| Compound | Functional | Remark | Molar enthalpy of reaction at 298 K [kJ/mol] |
|---|---|---|---|
| gas-phase reaction TiI3 → TiI2 + I | optB88-vdW//PBE0-D3(BJ) | not checked against measurements | 314.2 |